{"compound": "Zn4KP3", "space_group": "R-3m", "method": "HSE06 with spin-orbit coupling where it matters, at 300 K", "density-of-states mass of the electrons in HSE06 [mₑ]": 2.08}